DFT results

Calculations on Pt10InSn in C2/m with TPSS (remark: doubtful: it includes the strain energy of another functional's geometry) yield a ΔE<sub>mix</sub> vs. C2/m Pt<sub>5</sub>In and C2/m Pt<sub>5</sub>Sn of -2.963 meV per atom.